DFT results

Within r²SCAN, He migration by the interstitial mechanism in ZrSi2 (Cmcm) (at the highest saddle for diffusion along [001], He next to 2 Zr and 4 Si) is found to have a lower local-mode energy ħω_⊥ of helium transverse to the path (frozen host) of 75 meV and a higher He vibrational frequency ħω normal to the jump path in a rigid host lattice of 91 meV.